Compound	Symmetry	Functional	Electrons per atom (filled shells, Pt 5d)	Band centre from the Fermi level (filled shells, Pt 5d) [eV]	Electrons per atom (filled shells, In 5s)	Band centre from the Fermi level (filled shells, In 5s) [eV]	Electrons per atom (filled shells, In 5p)	Band centre from the Fermi level (filled shells, In 5p) [eV]
Mg5Pt4In	P4/mmm	DFT-r2SCAN	9.4	-3.45	1.3	-5.54	2.7	-3.08